Calculations on ZnInAsTe (space group Pmn2_1) with r²SCAN+rVV10 yield a ρ of 5.65 g/cm3, an energy above the lowest-energy combination of other phases of 8 meV per atom and a cohesive energy (E_coh) of 2.91 eV atom⁻¹.
Calculations on Na4TiO4 (space group Cmcm) with DFT-r2SCAN yield a ρ of 2.70 g/cm3, an energy above the lowest-energy combination of other phases of 49 meV per atom and a cohesive energy (E_coh) of 4.53 eV atom⁻¹.
Calculations on Hf2ReN2 (space group I4/mmm) with DFT-r2SCAN yield a ρ of 15.27 g/cm3, a cohesive energy (E_coh) of 7.37 eV atom⁻¹ and an electronic density of states at the Fermi level N(EF) of 0.505 per eV per atom.
Calculations on ThSnPo (space group P4/nmm) with DFT-r2SCAN yield a ρ of 9.86 g/cm3, an energy above the lowest-energy combination of other phases of 9 meV per atom, a cohesive energy (E_coh) of 4.72 eV atom⁻¹ and an electronic density of states at the Fermi level N(EF) of 0.19 per eV per atom.